According to transition-state theory on rev-vdW-DF2//r²SCAN+rVV10, the etch step (*O)3SiH + HF(g) + HF(g) → (*O)3SiF + HF(g) + H2(g) (HF replacing H, with a second HF as the proton's relay) on α-cristobalite SiO2(101) with 4.9 Si-H per nm² (1.63 nm² cell) (remark: r2SCAN+rVV10 missed its lab check on barriers) has a log10 of the rate constant of crossing the barrier in s⁻¹ (from the adsorbed state, 25 °C) of -9.9, a log10 of the rate constant of crossing the barrier in s⁻¹ (from the adsorbed state, 250 °C) of -0.7 and a log10 of the rate constant of crossing the barrier in s⁻¹ (from the adsorbed state, 600 °C) of 4.1.
According to transition-state theory on r²SCAN+rVV10, the reaction AsH3(g) → AsH2* + H* (dissociative adsorption) at the two atoms of one dimer (bare Si and bare Si) on clean Si0.5Ge0.5(001)-(2×1) at the in-plane lattice constant of Si (−2.0% strain) (2.36 nm² cell) (remark: this method missed its lab check on barriers; one random arrangement of the alloy) has a log10 of the rate constant of crossing the barrier in s⁻¹ (from the adsorbed state, 800 °C) of 9.3 and a log10 of the rate constant of crossing the barrier in s⁻¹ (from the adsorbed state, 1000 °C) of 9.9.
At the transition-state theory on ωB97M-V//r²SCAN+rVV10 level, the reaction H* + H* → H2(g) (recombinative desorption; both atoms leave one Si atom) with both atoms from the first of two neighbouring top atoms that aren't dimerised (SiH-H and SiH-H) on H-covered Si(001)-2×1 (2.36 nm² cell) (remark: r2SCAN+rVV10 missed its lab check on barriers) shows a log10 of the rate constant of crossing the barrier in s⁻¹ (400 °C) of -1.2, a log10 of the rate constant of crossing the barrier in s⁻¹ (600 °C) of 2.2, a log10 of the rate constant of crossing the barrier in s⁻¹ (800 °C) of 4.3 and a log10 of the rate constant of crossing the barrier in s⁻¹ (1000 °C) of 5.8.
At the transition-state theory on r²SCAN+rVV10 level, the reaction N-Zr(C5H5)(NMe2)2* + NH3 → N-Zr(C5H5)(NH2)(NMe2)* + HNMe2 (co-reactant's ligand exchange; following N-H* + ZrCp(NMe2)3 → N-Zr(C5H5)(NMe2)2* + HNMe2; the grafted Zr is bonded to one NH of the surface) on β-Si3N4(0001) bearing 6.0 NH2 groups and 6.0 NH groups per nm² (1.50 nm² cell) (remark: this method missed its lab check on barriers) shows a log10 of the rate constant of crossing the barrier in s⁻¹ (from the adsorbed state, 300 °C) of 7.9 and a log10 of the rate constant of crossing the barrier in s⁻¹ (from the adsorbed state, 400 °C) of 8.8.